compound, symmetry, system, method, remark, result
4H-SiC, P6_3mc, "substitutional cadmium impurity at the silicon site (Cd_Si), 4H polytype, charge 0, spin 1, on the hexagonal site of Si, about Cs symmetry, nucleus: C with 4 Si at 1.88 to 1.89 Å, 2.89 Å from the atom with the most spin", r²SCAN on HSE06 geometries, in a test radical the isotropic part was over 25% off the all-electron value, ¹³C Fermi contact term a 8.06 MHz; ¹³C anisotropic hyperfine parameter b (A∥ = a + 2b) 2.78 MHz
C, Fd-3m, "Ge on C's site next to O on C's site, charge +1, spin 1/2, about Cs symmetry, nucleus: C with 4 C at 1.48 to 1.55 Å, 1.48 Å from the atom with the most spin, mean of 2 alike", DD-PBE0 on HSE06 geometries, -, ¹³C Fermi contact term a -24.9 MHz; ¹³C anisotropic hyperfine parameter b (A∥ = a + 2b) 1.52 MHz; spin-up minus spin-down electron count in the atom's Voronoi cell 0.003 electrons